Computed values

Task: estimate the PBEsol result for YCu2Si2 (#139).
Answer: atomic volume 15.3 Å³ per atom

Q: What does r2SCAN give for the (11-26) surface plane of Sc4Zr5 (#166)?
A: The electron work function is 3.16 eV.

Q: What does r2SCAN give for the (11-20) surface of BaAg4Al (P-6m2)?
A: The surface energy is 0.78 J/m2.

Q: What does PBEsol give for Mo3B4 (#71)?
A: The bulk modulus K is 327 GPa.